Simulation summary

Q: What does PET-OMat-S (machine-learned potential) give for V4Rh4As3P (space group Pm) (remark: without LO-TO splitting)?
A: The highest Γ-point phonon frequency is 391 1/cm.

Task: estimate the SevenNet-0 (machine-learned potential) result for Ir2P5O12 (space group C2/m) (remark: without LO-TO splitting).
Answer: highest Γ-point phonon frequency 983 1/cm

Q: What does PET-OMAD-S (machine-learned potential) give for Sn4Hg3PbSe2Te6 (space group Pm) (remark: without LO-TO splitting)?
A: The highest Γ-point phonon frequency is 137 1/cm.

Task: estimate the PBEsol result for SrCd4Ge3 (space group P4/mmm) (remark: without LO-TO splitting).
Answer: highest Γ-point phonon frequency 230 1/cm

Task: estimate the LDA result for K2CaTa2O7 (space group I4/mmm) (remark: without LO-TO splitting).
Answer: highest Γ-point phonon frequency 823 1/cm

Task: estimate the PBEsol result for CaB2O3F2 (space group P31m) (remark: without LO-TO splitting).
Answer: highest Γ-point phonon frequency 1062 1/cm

Task: estimate the PET-OMat-S (machine-learned potential) result for Cr5Mo2 (space group I4/mmm) (remark: without LO-TO splitting).
Answer: highest Γ-point phonon frequency 318 1/cm

Task: estimate the PBEsol result for LuBiO4 (space group P21/c) (remark: without LO-TO splitting).
Answer: highest Γ-point phonon frequency 641 1/cm

Q: What does PET-MAD-S 1.6 (machine-learned potential) give for Hf2Ta3As4 (space group Cm) (remark: without LO-TO splitting)?
A: The highest Γ-point phonon frequency is 255 1/cm.

Task: estimate the r2SCAN+D3(BJ) result for C8H18N2O4 (space group C2/m) (at 1.5 GPa) (remark: without LO-TO splitting).
Answer: highest Γ-point phonon frequency 3156 1/cm

Task: estimate the r2SCAN result for BaGe4O9 (barium tetragermanate) (space group P321) (+0.8% biaxial strain in the (11-20) plane) (remark: without LO-TO splitting).
Answer: highest Γ-point phonon frequency 901 1/cm

Task: estimate the SevenNet-l3i5 (machine-learned potential) result for Ir2Ag3 (space group R-3m) (remark: without LO-TO splitting).
Answer: highest Γ-point phonon frequency 162 1/cm